1. clean α-Al₂O₃(0001), Cl atom (bonded to Al of the surface) of the adsorbed product of the step SiCl3* → SiCl2* + Cl* (earlier: Si2Cl6 dissociates at its bond to SiCl3; SiCl3 = trichlorosilyl), coverage 0.73 per nm²: r2SCAN ΔSCF on r2SCAN+rVV10 geometries (remark: its lab check passed, but had no case like this; the product may have lower forms) binding energy E_b of the chlorine 2p3/2 level with respect to the vacuum level of the surface without adsorbates (calibrated to one measured line) 203.66 eV
2. clean m-HfO₂(-111), Cl atom (bonded to 2 Hf of the surface) of reacted GeCl4 (split into Cl3Ge (on Hf and O) and Cl (on Hf)), coverage 0.76 per nm²: HSE06 ΔSCF on r2SCAN+rVV10 geometries (remark: its lab check passed, but had no case like this; other products may be lower) binding energy E_b of the chlorine 2p3/2 level with respect to the vacuum level of the surface without adsorbates (calibrated to one measured line) 203.51 eV
3. OH-terminated m-ZrO₂(-111) (4.5 bridging OH nm⁻²), Cl atom (bonded to Ta) of intact adsorbed TaCl5, coverage 0.75 per nm²: r2SCAN ΔSCF on r2SCAN+rVV10 geometries (remark: its lab check passed, but had no case like this; a bond of the surface opens) binding energy E_b of the chlorine 2p3/2 level with respect to the vacuum level of the surface without adsorbates (calibrated to one measured line) 202.90 eV
4. θ-TaN(0001), with a full layer of NH in the places of the next N, Cl atom (in Cl3Ta; bonded to Ta; accepting an H bond from N; Cl-Ta 2.51 Å) of the adsorbed product of the step N-TaCl4* + H → N-TaCl3* + HCl (earlier: TaCl5 binds at N-H and loses Cl as HCl), coverage 1.12 per nm²: PBEsol ΔSCF on r2SCAN+rVV10 geometries (remark: its lab check passed, but had no case like this; an idealized termination; the program warned about the relaxation's electronic state; the slab is probably too thin, so it may be 0.4 eV off; the product may have lower forms) binding energy of the Cl 2p3/2 photoemission line (zero at the Fermi level, calibrated using one measured line) 197.55 eV
5. uncovered (100) face of copper, Cl atom (in Cl5Si2; bonded to Si, and to Cu of the surface; Cl-Si 2.17 Å, Cl-surface Cu 2.55 Å) of reacted Si2Cl6 (split into Cl5Si2 (on Cu) and Cl (on Cu)), coverage 0.99 per nm²: PBEsol ΔSCF on r2SCAN+rVV10 geometries (remark: its lab check passed, but had no case like this; other products may be lower) binding energy of the Cl 2p3/2 photoemission line (zero at the Fermi level, calibrated using one measured line) 199.12 eV
6. bare β-Si₃N₄ (0001) surface, Cl atom (in Cl3Si; bonded to Si; one of 3 alike) of the adsorbed product of the step SiCl3* → SiCl2* + Cl* (earlier: Si2Cl6 dissociates at its bond to SiCl3; SiCl3 = trichlorosilyl), coverage 0.67 per nm²: PBEsol ΔSCF on r2SCAN+rVV10 geometries (remark: its lab check passed, but had no case like this; the surface is metastable, as it has a lower form; the product may have lower forms) binding energy E_b of the chlorine 2p3/2 level with respect to the vacuum level of the surface without adsorbates (calibrated to one measured line) 204.59 eV
7. (NH₂ + H)/Si(100)-(2×1) (one pair per dimer, all NH₂ on one side of the row), Cl atom (in ClH2Si; bonded to Si; accepting an H bond from N) of the adsorbed product of the step N-H* + SiH2Cl2 → N-SiH2Cl* + HCl, coverage 0.85 per nm²: r2SCAN ΔSCF on r2SCAN+rVV10 geometries (remark: its lab check passed, but had no case like this; the product may have lower forms) binding energy E_b of the chlorine 2p3/2 level with respect to the vacuum level of the surface without adsorbates (calibrated to one measured line) 204.22 eV